compound & symmetry & case & functional & remark & result \\
\hline
ZrTaC$_{2}$ & R-3m & uniaxial strain ∥ [0001]: +2.4% & DFT-PBEsol & - & lattice constant a 3.190 Å; lattice constant c 16.18 Å; density 10.35 g/cm³; mean distance to the nearest neighbour 2.261 Å; shortest distance from Zr to its first shell of neighbours 2.328 Å; longest distance from Zr to its first shell of neighbours 2.328 Å \\
Ca$_{2}$Cr$_{2}$O$_{5}$ & Pbam & ε$_{biax}$ = -2% in the (001) plane & DFT-r2SCAN & not the ground state & net magnetic moment 0.67 μB/atom \\
LiBiO3 & C2/m & - & DFT-PBEsol & doubtful & static dielectric constant 11.7 \\
PdPb$_{2}$ & I4/mcm & uniaxial strain ∥ [001]: +1.5% & DFT-PBEsol & - & density of states within about 0.2 eV of the Fermi level 0.517 states/eV per atom \\
MnPbSTe & R3m & - & DFT-PBE & not the ground state & net magnetic moment 1.25 μB/atom \\
ordered SrHf$_{0.5}$Ti$_{0.5}$O$_{3}$ & Amm2 & - & SevenNet-l3i5 (machine-learned potential) & - & lowest optical phonon at the zone centre (negative if imaginary) 70.08 cm⁻¹ \\
Mg$_{2}$H$_{2}$SnO$_{5}$ & Imm2 & - & PBE+D3(BJ) & - & volume 14.1 Å³/atom \\
ordered Cd$_{0.5}$Mg$_{0.5}$GeO$_{3}$ & R3 & - & HSE06@PBE & - & calculated smallest direct gap 3.954 eV \\